Computed values

## (-111)-oriented monoclinic HfO2 after surface hydroxylation (2.3 × 10¹⁴ terminal and 2.3 × 10¹⁴ bridging OH groups/cm²), surface Hf atom (bonded to 6 O, and to N of the adsorbate; 1.5 Å below the adsorbate-free surface's top heavy atom) beside the adsorbed product of the step O-H* + O-Zr(C5H5)(NMe2)2* → (O)2Zr(C5H5)(NMe2)* + HNMe2 (earlier: ZrCp(NMe2)3 binds at O-H and loses NMe2 as HNMe2), coverage 0.76 per nm²
PBEsol ΔSCF on r2SCAN+rVV10 geometries results
remark: its lab check passed, but had no case like this; its calibration, in a metal, may not carry over; the product may have lower forms; less sure for a transition metal in a compound
Hf 4f7/2 BE (vs. E_vac of the adsorbate-free surface, one-point calibration to experiment): 20.87 eV